First-principles data

Compound  System  Method  Remark  Result
fluorinated monoclinic HfO2(001), with 7.6 bridging F per nm²  recoil ejection of Hf from the surface, kick 25° from the outward normal at a random open azimuth to the Hf atom, which has 4 Hf-O and 2 Hf-F bonds to the surface and lies 1.13 Å below the highest atom, 1.06 nm² cell at 0 K, one trajectory after a recoil of 30.67 eV  r2SCAN molecular dynamics  may be off, as the trajectory didn't conserve energy well  ΔPE at 10.81 fs 2.12 eV; ΔPE at 20.74 fs 4.10 eV; ΔPE at 31.24 fs 5.75 eV; ΔPE at 42.74 fs 8.57 eV; ΔPE at 57.71 fs 12.66 eV; ΔPE at 72.68 fs 12.30 eV
initially bare Ru(10-10), then modified (added O: 1.1 per nm²)  recoil ejection of O from the surface, kick along the outward normal to the O atom, which has 3 O-Ru bonds to the surface and is outermost, 0.92 nm² cell at 0 K, one trajectory after a recoil of 6.261 eV  r2SCAN molecular dynamics  -  ΔPE at 6.44 fs 1.43 eV; ΔPE at 14.37 fs 3.45 eV; ΔPE at 24.67 fs 4.47 eV; ΔPE at 37.63 fs 5.06 eV; ΔPE at 53.37 fs 5.38 eV
monolayer MoS2 with O substituting for S at 2.9 per nm²  recoil ejection of Mo from the surface, kick along the outward normal to Mo, 4 Mo-S and 2 Mo-O bonds to the surface, 1.66 Å below the highest atom, 1.40 nm² cell at 0 K, one trajectory at 19.8 eV recoil  r2SCAN molecular dynamics  -  ΔPE at 8.64 fs 3.08 eV; ΔPE at 18.78 fs 6.14 eV; ΔPE at 28.39 fs 6.46 eV; ΔPE at 40.42 fs 8.51 eV; ΔPE at 53.16 fs 10.31 eV; ΔPE at 64.91 fs 11.80 eV
clean (100)-oriented tungsten surface  one impact of a neutral 25 eV He atom, 0° off-normal, 0 K slab, initial line of flight 1.86 and 1.91 Å from two W atoms of the top layer, depth z positive into the slab from the outermost host atom  r2SCAN molecular dynamics  one trajectory, not a mean  ΔPE at 276.2 fs 14.70 eV
initially bare TiN(100), then modified (N replaced by 2 O: 8.4 per nm²)  recoil ejection of O from the surface, kick along the outward normal to the O atom, which has 3 O-Ti bonds to the surface and lies 0.21 Å below the highest atom, 0.71 nm² cell at 0 K, one trajectory after a recoil of 11.51 eV  r2SCAN molecular dynamics  -  ΔPE at 4.63 fs 0.93 eV; ΔPE at 9.63 fs 3.03 eV; ΔPE at 14.37 fs 4.89 eV; ΔPE at 21.11 fs 6.48 eV; ΔPE at 29.07 fs 7.56 eV; ΔPE at 38.3 fs 8.53 eV
rearranged form of amorphous Al2O3 with F  one impact of a neutral 35 eV Ar atom, incident along the normal, aimed at a point 0.1 Å from the middle of the widest gap between the top atoms, on a line that passes 0.39 Å from Al 1.4 Å below the top and 1.55 Å from O 0.9 Å below the top, slab at 0 K, depths below the host's highest atom, negative above it  r2SCAN molecular dynamics  one trajectory, not a mean; a learned potential made the glass  ΔPE at 1 fs -0.03 eV; ΔPE at 6 fs -0.02 eV; ΔPE at 11 fs 0.42 eV; ΔPE at 16 fs 3.40 eV; ΔPE at 22.4 fs 18.55 eV; ΔPE at 43.4 fs 17.73 eV
(110) face of In0.5Ga0.5As with no adsorbed species  recoil ejection of In from the surface, 25° off-normal (outward) kick at a random open azimuth to the In with 3 In-As bonds to the surface, height 0.71 Å below the highest atom, 6.46 eV, one trajectory, 1.46 nm² cell, 0 K  r2SCAN molecular dynamics  -  ΔPE at 19.12 fs 0.62 eV; ΔPE at 37.14 fs 1.66 eV; ΔPE at 57.15 fs 2.20 eV; ΔPE at 82.14 fs 2.55 eV; ΔPE at 104.88 fs 2.96 eV; ΔPE at 129.34 fs 3.41 eV
H-terminated Si(110) (initially one H per surface Si) with 0.8 H atoms per nm² replaced by F  recoil ejection of SiF from the surface, T = 0 K, supercell area 1.25 nm², one trajectory following a 10.1 eV outward normal recoil of the whole SiF species, with its Si atom 1.31 Å deeper than the topmost atom and 3 Si–Si bonds to the surface  r2SCAN molecular dynamics  -  ΔPE at 8.34 fs 0.94 eV; ΔPE at 17.1 fs 2.55 eV; ΔPE at 27.6 fs 4.39 eV; ΔPE at 39.6 fs 5.72 eV; ΔPE at 53.1 fs 6.40 eV; ΔPE at 71.1 fs 7.10 eV